Crystal  System  Functional  Remark  Result
Rh(CH2CHCH2)3* + O* → Rh(CH2CHCH2)2* + CH2CHCH2O* step on the (111) surface of Rh  -  harmonic transition-state theory on optB88-vdW//rev-vdW-DF2  the same calculation in rev-vdW-DF2 missed its lab check on barriers; a lower path, on which other bonds change too, may exist; only an estimate, as no saddle converged  log10 of the site-normalized forward rate constant in s⁻¹ at unit coverages, 200 °C 10.5; log10 of the site-normalized forward rate constant in s⁻¹ at unit coverages, 300 °C 10.9; log10 of the site-normalized forward rate constant in s⁻¹ at unit coverages, 400 °C 11.1; log10 of the reverse rate constant in s⁻¹ at 300 °C, per site at unit coverages -4.3
the reaction SiH3OC(CH3)(CHC(CH3)(O))* → SiH2OC(CH3)(CHC(CH3)(O))* + H* on Mo(321)  -  harmonic transition-state theory on optB88-vdW//rev-vdW-DF2  the same calculation in rev-vdW-DF2 missed its lab check on barriers; a lower, chelated state may have been missed; it probably has a faster way to split  log10 of the forward rate constant in s⁻¹ at 200 °C 10.9; log10 of the forward rate constant in s⁻¹ at 300 °C 11.3; log10 of the forward rate constant in s⁻¹ at 400 °C 11.5
the reaction TiI* → Ti* + I* on Si-terminated C54-TiSi2(111) precovered with 8.8 Si per nm²  1.36 nm² cell  harmonic transition-state theory on r2SCAN+rVV10//rev-vdW-DF2  the same calculation in rev-vdW-DF2 missed its lab check on clean surfaces' barriers; no saddle was found on the path  log10 of the forward rate constant in s⁻¹ at 200 °C 3.0; log10 of the forward rate constant in s⁻¹ at 300 °C 4.8; log10 of the forward rate constant in s⁻¹ at 400 °C 6.1; log10 of the reverse rate constant in s⁻¹ at 300 °C, per site at unit coverages 11.2
surface reaction BC(ads) → B(ads) + C(ads) on Ir(111)  -  harmonic transition-state theory on rev-vdW-DF2  this method missed its lab check on barriers  log10 of the forward rate constant in s⁻¹ at 200 °C 3.1; log10 of the forward rate constant in s⁻¹ at 300 °C 4.8; log10 of the forward rate constant in s⁻¹ at 400 °C 6.0; log10 of the reverse rate constant in s⁻¹ at 300 °C, per site at unit coverages 1.7
Zn(C2H5)F(ads) → Zn(C2H5)(ads) + F(ads) on the Ru(0001) surface  -  harmonic transition-state theory on RPBE//rev-vdW-DF2  -  log10 of the forward rate constant in s⁻¹ at 200 °C 13.0; log10 of the forward rate constant in s⁻¹ at 300 °C 13.1; log10 of the forward rate constant in s⁻¹ at 400 °C 13.1; log10 of the reverse rate constant in s⁻¹ at 300 °C, per site at unit coverages 11.0; log10 of the reaction probability per gas-surface collision at 300 °C 0.0
CH2CH(ads) → C2H2(ads) + H(ads) on Al-terminated Al3Ti(110)  -  harmonic transition-state theory on optB88-vdW//rev-vdW-DF2  the same calculation in rev-vdW-DF2 missed its lab check on barriers  log10 of the forward rate constant in s⁻¹ at 200 °C 7.0; log10 of the forward rate constant in s⁻¹ at 300 °C 8.1; log10 of the forward rate constant in s⁻¹ at 400 °C 8.8; log10 of the reverse rate constant in s⁻¹ at 300 °C, per site at unit coverages 7.0
the reaction ScHBr2* → ScBr2* + H* on Al/Sc-terminated Al3Sc(111)  -  harmonic transition-state theory on optB88-vdW//rev-vdW-DF2  the same calculation in rev-vdW-DF2 missed its lab check on barriers  log10 of the forward rate constant in s⁻¹ at 200 °C 11.1; log10 of the forward rate constant in s⁻¹ at 300 °C 11.4; log10 of the forward rate constant in s⁻¹ at 400 °C 11.7; log10 of the reverse rate constant in s⁻¹ at 300 °C, per site at unit coverages 10.9
cyclo[C(CH2CH3)(SiH3)CHCHCHCH](ad) → C2H5C5H4(ad) + SiH3(ad) step on the mixed Ru/Si termination of CsCl-type RuSi(110)  -  harmonic transition-state theory on optB88-vdW//rev-vdW-DF2  the same calculation in rev-vdW-DF2 missed its lab check on barriers; it probably has a faster way to split  log10 of the forward rate constant in s⁻¹ at 200 °C 3.4; log10 of the forward rate constant in s⁻¹ at 300 °C 5.4; log10 of the forward rate constant in s⁻¹ at 400 °C 6.8; log10 of the reverse rate constant in s⁻¹ at 300 °C, per site at unit coverages 3.9; log10 of the reaction probability per gas-surface collision at 300 °C 0.0
elementary step SiIN(CH3)2* + * → SiN(CH3)2* + I* on tetragonal MoSi2(112) with Si termination  -  harmonic transition-state theory on RPBE//rev-vdW-DF2  -  log10 of the forward rate constant in s⁻¹ at 200 °C 11.3; log10 of the forward rate constant in s⁻¹ at 300 °C 11.5; log10 of the forward rate constant in s⁻¹ at 400 °C 11.6; log10 of the reverse rate constant in s⁻¹ at 300 °C, per site at unit coverages 8.9
formation of CHNH* and H* from CH2NH* on the Mo/N-terminated β-Mo2N(001) slab  -  harmonic transition-state theory on r2SCAN+rVV10//rev-vdW-DF2  the same calculation in rev-vdW-DF2 missed its lab check on barriers  log10 of the forward rate constant in s⁻¹ at 200 °C 9.4; log10 of the forward rate constant in s⁻¹ at 300 °C 10.1; log10 of the forward rate constant in s⁻¹ at 400 °C 10.6; log10 of the reverse rate constant in s⁻¹ at 300 °C, per site at unit coverages 8.7; log10 of the reaction probability per gas-surface collision at 300 °C 0.0
the reaction SiH3I* → SiH2I* + H* on Cu(111)  -  harmonic transition-state theory on RPBE//rev-vdW-DF2  the reactant is unbound in this method, so this means little  log10 of the forward rate constant in s⁻¹ at 200 °C 13.0; log10 of the forward rate constant in s⁻¹ at 300 °C 13.0; log10 of the forward rate constant in s⁻¹ at 400 °C 13.1
CH3N(C)CH2CNCH3* + O* → CH3N(C)CH2CNCH2* + OH* step on the (111) surface of Ni  -  harmonic transition-state theory on RPBE//rev-vdW-DF2  -  log10 of the site-normalized forward rate constant in s⁻¹ at unit coverages, 200 °C 0.6; log10 of the site-normalized forward rate constant in s⁻¹ at unit coverages, 300 °C 2.7; log10 of the site-normalized forward rate constant in s⁻¹ at unit coverages, 400 °C 4.2; log10 of the reverse rate constant in s⁻¹ at 300 °C, per site at unit coverages 9.4